Computed values

[r2SCAN+rVV10] clean molybdenum (110) surface, reaction [C4H9S]* + AlEt3 → Et* + [C4H9S]AlEt2 (AlEt3 = triethylaluminium) at a full inhibitor layer of butanethiol (bound by BuSH → C4H9S* + ½ H2; 5.9 per nm²), less one molecule per cell,, slab cell with a surface area of 1.54 nm² (remark: not checked against measurements; a higher saddle may lie on the way; from a constrained structure, not a true saddle; the top may be a constrained point on the way into the layer): transition-state energy (relative to the separated reactants) = 1.51 eV
[r2SCAN+rVV10] amorphous Si3N4 with surface densities of 4.3 NH2 and 4.3 NH per nm², reaction N-H* + HfI4 → N-HfI3* + HI, slab cell with a surface area of 1.16 nm² (remark: this method missed its lab check on barriers; its edge-sharing tetrahedra may be unusually reactive; one patch of a glass that a learned potential made; the slab has a lower form): transition-state energy (relative to the separated reactants) = -1.35 eV
[r2SCAN+rVV10] amorphous Ta2O5 with 4.7×10¹⁴ OH/cm², reaction Ru(tmm)(CO)3 → Ru(tmm)(CO)2* + CO (Ru(tmm)(CO)3 = tricarbonyl(trimethylenemethane)ruthenium) at a full inhibitor layer of acetic acid (bound by AcOH + OH* → C2H3O2* + H2O; 3.9 per nm²), slab cell with a surface area of 1.27 nm² (remark: not checked against measurements; an unconfirmed saddle; one patch of a glass that a learned potential made; the reference layer relaxed to a lower form; the slab has a lower form): transition-state energy (relative to the separated reactants) = 0.91 eV, activation barrier (from the adsorbed state) = 1.79 eV, shift of the transition-state energy by the inhibitor (inhibited less uninhibited surface, each at its best site) = 0.23 eV
[r2SCAN+rVV10] CH2-bridged OSG (SiCOH) with CH2 at 25% of the bridging sites (modeled as Si32C16O48H32), reaction Si-O + H2O → Si-OH + H-O of one molecule with one Si-O bond, for one 1.63 Å Si–O bond chosen for its low-energy transition state, attacked Si coordinated by 4 O, leaving O by 2 Si, Si–O–Si angle 134° (remark: barely checked against measurements; the glass is a bond-switching model; probably about 0.2 eV too low, to judge by coupled cluster on molecules): transition-state energy (relative to the free gas and the empty glass) = 0.84 eV, activation barrier (from the molecule's lowest state beside the bond) = 1.35 eV
[r2SCAN+rVV10] clean ruthenium (0001) surface, reaction Hf(OiPr)4 → C12H27HfO4* + H* (by C-H scission; Hf(OiPr)4 = tetraisopropoxohafnium) at a full inhibitor layer of butanethiol (bound by BuSH → C4H9S* + ½ H2; 5.7 per nm²), less one molecule per cell,, slab cell with a surface area of 1.57 nm² (remark: not checked against measurements; an unconfirmed saddle): transition-state energy (relative to the separated reactants) = 0.15 eV, activation barrier (from the adsorbed state) = 1.19 eV, shift of the transition-state energy by the inhibitor (inhibited less uninhibited surface, each at its best site) = 2.95 eV
[HSE06-D3(BJ)//r2SCAN+rVV10] (101) surface of α-cristobalite SiO2 with a single-silanol density of 4.9 nm⁻², etch step (*O)3SiF + HCl(g) + H2O(g) → (*O)2SiClF + *OH + H2O(g) (HCl breaking the Si-O back bond, with H2O as the proton's relay), 1.63 nm² slab model (remark: r2SCAN+rVV10 missed its lab check on barriers): transition-state energy (relative to the separated reactants) = 0.57 eV, reverse barrier (from the adsorbed products) = 0.30 eV
[r2SCAN+rVV10] disordered RuO2 layer on Ru(0001), with 3.8 OH per nm² (a model of ruthenium's native oxide), reaction pyridine → C5H5N* (in which its C bonds to the surface's O), 1.57 nm² cell (remark: this method missed its lab check on barriers; a higher saddle may lie on the way; one patch of a glass that a learned potential made): transition-state energy (relative to the separated reactants) = 0.51 eV
[HSE06-D3(BJ)//r2SCAN+rVV10] amorphous TiO2 with 4.1×10¹⁴ OH/cm², reaction O-H* + MoO2Cl2 → O-MoO2Cl* + HCl at a full inhibitor layer of (dimethylamino)trimethylsilane (bound by SiMe3(NMe2) + H* → SiC3H9* + C2H7N; 3.4 per nm²), less one molecule per cell,, slab cell with a surface area of 1.46 nm² (remark: not checked against measurements; one patch of a glass that a learned potential made): transition-state energy (relative to the separated reactants) = -0.29 eV, activation barrier (from the adsorbed state) = 0.67 eV, shift of the transition-state energy by the inhibitor (inhibited less uninhibited surface, each at its best site) = 0.77 eV, reaction energy (from the separated reactants to the adsorbed products) = -0.73 eV, reaction energy (from the separated reactants to the separated products) = -0.51 eV
[optB88-vdW//r2SCAN+rVV10] bare W(110), reaction HfCp2Cl2 → C10H9Cl2Hf* + H* (by C-H scission; HfCp2Cl2 = dichlorobis(cyclopentadienyl)hafnium) at a full inhibitor layer of acetic acid (bound by AcOH → C2H3O2* + ½ H2; 7.4 per nm²), 1.48 nm² cell (remark: not checked against measurements; from a constrained structure, not a true saddle; the inhibitors move aside, over an unknown barrier): transition-state energy (relative to the separated reactants) = 5.81 eV, activation barrier (from the adsorbed state) = 6.47 eV, shift of the transition-state energy by the inhibitor (inhibited less uninhibited surface, each at its best site) = 7.34 eV
[rev-vdW-DF2 on r2SCAN+rVV10 geometries] hydrogenated silicon nitride glass (SiN:H, H atomic fraction 20%) represented by Si44N62H26, reaction Si-N + NH3 → Si-NH2 + H-N of one molecule with one Si-N bond, averaged over 3 representative bonds (remark: barely checked against measurements; the glass is a bond-switching model; probably about 0.2 eV too low, to judge by coupled cluster on molecules; at some sites the attacked bond doesn't fully break): transition-state energy (relative to the free gas and the empty glass) = 3.35 eV, activation barrier (from the molecule's lowest state beside the bond) = 3.05 eV
[rev-vdW-DF2 on r2SCAN+rVV10 geometries] hydrogenated amorphous silicon carbonitride (SiCN:H) with 39% H (modelled as Si36N22C28H54), reaction Si-CH3 + H2S → Si-SH + CH4 of one molecule with one Si-CH3 bond, at one 1.87 Å bond picked as typical, with the attacked Si bonded to 1 H and 3 C, and the leaving C to 3 H and 1 Si at angles of 105°, 113° and 114° to the bond (remark: barely checked against measurements; the glass is a bond-switching model; probably about 0.2 eV too low, to judge by coupled cluster on molecules; the highest of 2 saddles): transition-state energy (relative to the free gas and the empty glass) = 1.88 eV, activation barrier (from the molecule's lowest state beside the bond) = 2.13 eV
[rev-vdW-DF2//r2SCAN+rVV10] Si(100)-(2×1), with one H on each dimer atom, reaction Mo(C6H6)2 → Mo(C6H6)* + C6H6, 1.18 nm² cell (remark: r2SCAN+rVV10 missed its lab check on barriers; a lower path may exist; a structure isn't fully relaxed; other bonds change too; the saddle covers only part of the step): transition-state energy (relative to the separated reactants) = 1.01 eV